DFT results

| formula | symmetry | method | spin polarization of the current [%] |
|---|---|---|---|
| Sr₂F₅ (strontium fluoride) | Ibam, #72 | DFT (r2SCAN) | -100 |
| Na₂CeSnI₈ (sodium cerium tin iodide) | P2/m, #10 | r²SCAN+rVV10 | -21 |
| Au₂EuO₁₆S₄ | C2/m, #12 | DFT (r2SCAN) | 100 |
| Cu2FeTi3(PO4)6 | P1 | r²SCAN+U | 100 |